Q: What does r2SCAN give for Ca2Ga4Se5S3 (P1)?
A: The direction-averaged optical dielectric constant is 5.791 and the polarization-averaged long-wavelength refractive index is 2.406.

Q: What does PBEsol give for RbBaSrO6Br (R3m) (remark: doubtful)?
A: The direction-averaged optical dielectric constant is 3.574 and the polarization-averaged long-wavelength refractive index is 1.890.